bare copper(111), reaction [C2H3O2]* + Ru(EtCp)(dmpd) → dmpd* + [C2H3O2]Ru(EtCp)* (Ru(EtCp)(dmpd) = (2,4-dimethylpentadienyl)(ethylcyclopentadienyl)ruthenium) at a full inhibitor layer of acetic acid (bound by AcOH → C2H3O2* + ½ H2; 6.7 per nm²), 1.48 nm² supercell, gas pressure 10 Pa by transition-state theory on optB88-vdW//r2SCAN+rVV10 (remark: not checked against measurements; a surface atom is drawn up, over an unknown barrier; from a constrained structure, not a true saddle; with estimated vibrations) -> Arrhenius activation energy of the surface reaction starting from the adsorbed state at 250 °C 3.92 eV, log10[k(250 °C)/s⁻¹] for the adsorbed precursor state reacting -23.7, log10 of the probability of reaction per gas-surface collision at 250 °C -38.1
a-HfO2 slab with 6.7 surface OH per nm², tetrakis(dimethylamido)hafnium adsorbed on a full inhibitor layer of FC6H4NH2 (bound by FC6H4NH2 + OH* → C6H5NF* + H2O; 3.3 per nm²), less one molecule per cell,, 1.19 nm² periodic slab model by transition-state theory on optB88-vdW//r2SCAN+rVV10 (remark: not checked against measurements; one patch of a glass that a learned potential made; with estimated vibrations) -> Arrhenius parameter Ea of molecular desorption at 250 °C 1.30 eV, log10 of the first-order rate constant for molecular desorption in s⁻¹ at 150 °C 3.5, log10 of the first-order rate constant for molecular desorption in s⁻¹ at 250 °C 6.5, log10 of the first-order rate constant for molecular desorption in s⁻¹ at 350 °C 8.5